Simulation summary

Q: What does r2SCAN meta-GGA give for the Ta₂Sc₆C₇(111) surface [C2/m]?
A: The specific surface energy is 1.8 J/m².

Task: estimate the r2SCAN meta-GGA result for the (113) surface of Zr3GeO8 [Fmm2].
Answer: specific surface energy 1.2 J/m²

Q: What does r2SCAN meta-GGA give for the (210) surface of Zr4Pt5Sn4 [P-43m] (remark: perhaps lowered by a distortion)?
A: The specific surface energy is 1.6 J/m².

Task: estimate the r²SCAN+rVV10 result for the ThCeO₄(112̄0) surface [P6₃mc].
Answer: specific surface energy 1.2 J/m²

Q: What does r2SCAN meta-GGA give for the (111) surface of Fe6Ni16Si7 [Fm-3m]?
A: The specific surface energy is 2.0 J/m².

Task: estimate the r²SCAN+rVV10 result for the ordered InAs₀.₂₅P₀.₇₅(101) surface [I4̄2m].
Answer: specific surface energy 1.0 J/m²

Task: estimate the r2SCAN meta-GGA result for the In₁₆PbSe₇S₁₆(111) surface [Cmm2] (remark: perhaps lowered by a distortion).
Answer: specific surface energy 0.5 J/m²

Task: estimate the r2SCAN meta-GGA result for the (120) surface of RuOs3P8 [P2/m].
Answer: specific surface energy 1.7 J/m²

Q: What does r²SCAN+rVV10 give for the (110) surface of Nb3W2Si3C [C2/m]?
A: The specific surface energy is 2.7 J/m².

Task: estimate the r2SCAN meta-GGA result for the Zr₈N₉(0001) surface [P6₃/mmc].
Answer: specific surface energy 0.4 J/m²

Task: estimate the r2SCAN meta-GGA result for the (10-10) surface of Y2AgAlO5 [P-6m2] (remark: may be polar).
Answer: specific surface energy 1.1 J/m²

Q: What does r2SCAN meta-GGA give for a (100)-oriented surface of MgSiO₃ (magnesium metasilicate) [P1̄]?
A: The specific surface energy is 0.6 J/m².